TiSCl (space group Pmmn, no. 59); r²SCAN+D4; calculated density: 3.17 g/cm3; energy above the lowest-energy combination of other phases: 31 meV per atom; N(EF): 0.34 per eV per atom
SmAlGe (space group I41md); r2SCAN; calculated density: 6.41 g/cm3; energy above the lowest-energy combination of other phases: -44 meV per atom; N(EF): 0.05 per eV per atom